{"compound": "(100) BiAlO3 surface", "space_group": "Pnma", "system": "8.1 Å thick", "method": "BEEF-vdW", "computed energy gap [eV]": 2.56}
{"compound": "Ag6Cu3Al2In", "space_group": "C2/m", "method": "HSE06", "computed energy gap [eV]": 0.00}
{"compound": "lanthanum tantalate (LaTaO4)", "space_group": "I41/a", "system": "(001) face, 5.7 Å thick", "method": "r2SCAN", "computed energy gap [eV]": 4.83}
{"compound": "(100) Ba2YO3F surface", "space_group": "P4/nmm", "system": "6.5 Å thick", "method": "HSE12s", "computed energy gap [eV]": 3.48}